Simulation summary

Crystal	Symmetry	System	Functional	Remark	Result
rhombohedral Ba2Mg17	R-3m, no. 166	DFT-r2SCAN optimised crystal structure	r2SCAN + Boltzmann transport with a constant mean free path	this method missed its lab check; the bands' parts of the mean Hall coefficient nearly cancel, so unequal scattering could change even its sign	low-field ordinary Hall constant at 295 K for a field applied along the a direction (positive if hole-like) 4.44 ×10⁻¹⁰ m³/C; RH (ordinary, B → 0, B ∥ c, T = 295 K, negative if electron-like) 4.74 ×10⁻¹⁰ m³/C; orientation-averaged normal Hall coefficient at 295 K (low field, negative for n-type conduction) 4.54 ×10⁻¹⁰ m³/C
triclinic Rh3Ga5	P-1, no. 2	relaxed using the r2SCAN functional, a the shortest axis and c the longest	HSE06 + Boltzmann transport with a constant mean free path	the same calculation in r2SCAN missed its lab check; a component's sign depends on the scattering that is assumed	orientation-averaged normal Hall coefficient at 295 K (low field, negative for n-type conduction) 3.05 ×10⁻¹⁰ m³/C
tetragonal CaPd2As2	I4/mmm, no. 139	DFT-r2SCAN optimised crystal structure	r2SCAN + Boltzmann transport with a constant relaxation time	this method missed its lab check on Hall coefficients for a constant mean free path	low-field ordinary Hall constant at 295 K for a field applied along the a direction (positive if hole-like) -0.385 ×10⁻¹⁰ m³/C; RH (ordinary, B → 0, B ∥ c, T = 295 K, negative if electron-like) -0.339 ×10⁻¹⁰ m³/C; orientation-averaged normal Hall coefficient at 295 K (low field, negative for n-type conduction) -0.370 ×10⁻¹⁰ m³/C
Cs2AgAuCl6	Fm-3m	r2SCAN structure	LAK + Boltzmann transport with a constant relaxation time	the same calculation in r2SCAN missed its lab check on Hall coefficients for a constant mean free path; without dispersion, so weakly bound layers or chains may lie too far apart; the mean Hall coefficient's sign depends on the scattering that is assumed	normal Hall coefficient at 295 K (low field, negative for n-type conduction) 5.44 ×10⁻¹⁰ m³/C
cubic YCd3	Fm-3m, no. 225	DFT-r2SCAN optimised crystal structure	LAK + Boltzmann transport with a constant relaxation time	the same calculation in r2SCAN missed its lab check on Hall coefficients for a constant mean free path	normal Hall coefficient at 295 K (low field, negative for n-type conduction) -3.81 ×10⁻¹⁰ m³/C
orthorhombic LuZn2	Imma, no. 74	relaxed using the r2SCAN functional, a the shortest axis and c the longest	r2SCAN with spin–orbit coupling + Boltzmann transport with a constant mean free path	the same calculation in r2SCAN missed its lab check	low-field ordinary Hall constant at 295 K for a field applied along the a direction (positive if hole-like) -2.15 ×10⁻¹⁰ m³/C; ordinary Hall effect (OHE) coefficient in a weak b-axis magnetic field at 295 K (negative for electrons) 3.52 ×10⁻¹⁰ m³/C; RH (ordinary, B → 0, B ∥ c, T = 295 K, negative if electron-like) 1.68 ×10⁻¹⁰ m³/C; orientation-averaged normal Hall coefficient at 295 K (low field, negative for n-type conduction) 1.02 ×10⁻¹⁰ m³/C
gamma-MgAgSb	-	DFT-r2SCAN optimised crystal structure	r2SCAN + Boltzmann transport with a constant mean free path	this method missed its lab check; without dispersion, so weakly bound layers or chains may lie too far apart; the mean Hall coefficient's sign depends on the scattering that is assumed; the bands' parts of the mean Hall coefficient nearly cancel, so unequal scattering could change even its sign	normal Hall coefficient at 295 K (low field, negative for n-type conduction) 1.24 ×10⁻¹⁰ m³/C
Li5Ni3N3	P-62m	r2SCAN structure	PBEsol + Boltzmann transport with a constant mean free path	the same calculation in r2SCAN missed its lab check; a component's sign depends on the scattering that is assumed; so anisotropic that a polycrystal's value can lie far from the mean; numerically unsure, as it hardly conducts in one direction	low-field ordinary Hall constant at 295 K for a field applied along the a direction (positive if hole-like) 0.119 ×10⁻¹⁰ m³/C; RH (ordinary, B → 0, B ∥ c, T = 295 K, negative if electron-like) -17.3 ×10⁻¹⁰ m³/C; orientation-averaged normal Hall coefficient at 295 K (low field, negative for n-type conduction) -5.70 ×10⁻¹⁰ m³/C